Task: estimate the r2SCAN+U result for FeLiK₂F₆ (P4/mmm).
Answer: density 3.25 g/cm³ and energy above competing phases 49 meV/atom

Task: estimate the r²SCAN result for CoLa₂ (P3̄m1).
Answer: density 6.14 g/cm³, cohesive energy 4.21 eV/atom and states at Fermi level 0.80 per eV per atom

Task: estimate the r2SCAN+rVV10 result for Fe₄NaS₄ (Cm).
Answer: density 3.55 g/cm³, energy above competing phases 49 meV/atom and cohesive energy 4.29 eV/atom

Q: What does r²SCAN give for Fe₄TiSc (P6₃mc)?
A: The density is 6.23 g/cm³, the energy above competing phases is 18 meV/atom, the cohesive energy is 4.76 eV/atom and the states at Fermi level is 0.42 per eV per atom.

Q: What does r²SCAN give for LaRh3Pb2 (P6/mmm)?
A: The density is 11.26 g/cm³, the cohesive energy is 4.69 eV/atom and the states at Fermi level is 0.40 per eV per atom.

Task: estimate the r²SCAN result for CoYSi (P4/nmm).
Answer: density 5.62 g/cm³ and states at Fermi level 0.46 per eV per atom

Q: What does r²SCAN give for SrHfF6 (Fm-3m)?
A: The density is 3.66 g/cm³ and the cohesive energy is 5.81 eV/atom.

Task: estimate the r²SCAN result for MgNi2B2 (C2/c).
Answer: density 5.02 g/cm³, cohesive energy 4.94 eV/atom and states at Fermi level 0.179 per eV per atom

Q: What does r²SCAN give for CuPtHf (Cmcm)?
A: The density is 14.72 g/cm³, the energy above competing phases is -2 meV/atom, the cohesive energy is 6.14 eV/atom and the states at Fermi level is 0.36 per eV per atom.

Task: estimate the r²SCAN result for VZrB₄ (P6/mmm).
Answer: density 5.71 g/cm³, energy above competing phases 46 meV/atom, cohesive energy 6.73 eV/atom and states at Fermi level 0.30 per eV per atom

Q: What does r²SCAN give for UBN (Cmcm)?
A: The density is 12.22 g/cm³, the energy above competing phases is -39 meV/atom, the cohesive energy is 6.70 eV/atom and the states at Fermi level is 0.28 per eV per atom.
Experimentally, it has a density of 12.39 g/cm³ (orthorhombic, X-ray density from lattice parameters, X-ray diffraction).

Q: What does r2SCAN+D4 give for S₄I (P2₁/m)?
A: The density is 2.76 g/cm³ and the energy above competing phases is 15 meV/atom.

Task: estimate the r²SCAN result for MoCr₃Co₂S₈ (R3̄m).
Answer: density 4.19 g/cm³, energy above competing phases 59 meV/atom and cohesive energy 4.37 eV/atom

Task: estimate the r2SCAN+U result for FePO4 (Cmcm).
Answer: density 3.85 g/cm³ and energy above competing phases -22 meV/atom
Experimentally, FePO4 (Cmcm) has a density of 3.84 g/cm³ (FePO4-II (high-pressure phase)).

Task: estimate the r²SCAN result for ThCr2Si2-type Co₂RbSe₂.
Answer: density 5.48 g/cm³, cohesive energy 3.65 eV/atom and states at Fermi level 0.45 per eV per atom

Task: estimate the r²SCAN result for Mo₂SrO₇ (C2).
Answer: density 3.14 g/cm³, energy above competing phases 77 meV/atom and cohesive energy 5.71 eV/atom

Task: estimate the r2SCAN+rVV10 result for AgTlAsTe₂ (P2₁/c).
Answer: density 7.21 g/cm³, energy above competing phases 12 meV/atom and cohesive energy 2.86 eV/atom

Task: estimate the r2SCAN+U+rVV10 result for Mn₂NaKO₄ (P2₁/m).
Answer: density 3.96 g/cm³

Q: What does r²SCAN give for CmPtAl (Pnma)?
A: The density is 12.81 g/cm³, the energy above competing phases is -58 meV/atom, the cohesive energy is 5.47 eV/atom and the states at Fermi level is 0.46 per eV per atom.

Q: What does r2SCAN+rVV10 give for Ba2CuF6 (Cmce)?
A: The density is 5.63 g/cm³, the energy above competing phases is -23 meV/atom and the cohesive energy is 5.03 eV/atom.

Q: What does r²SCAN give for MnYAsO (P4/nmm)?
A: The density is 5.67 g/cm³, the energy above competing phases is -71 meV/atom and the cohesive energy is 5.42 eV/atom.

Q: What does GGA-PBE give for M'-type yttrium tantalate?
A: The density is 7.35 g/cm³, the energy above competing phases is -56 meV/atom and the cohesive energy is 7.40 eV/atom.
When YTaO4 (M' monoclinic, P2/c) is measured, the density is 7.55 g/cm³ (lightly doped phosphor).

Task: estimate the r²SCAN result for Ni₄CoZr (F4̄3m).
Answer: density 8.61 g/cm³, cohesive energy 5.10 eV/atom and states at Fermi level 0.623 per eV per atom

Q: What does r²SCAN give for ZnCuLiSi (F4̄3m)?
A: The density is 5.37 g/cm³, the energy above competing phases is 109 meV/atom, the cohesive energy is 3.00 eV/atom and the states at Fermi level is 0.14 per eV per atom.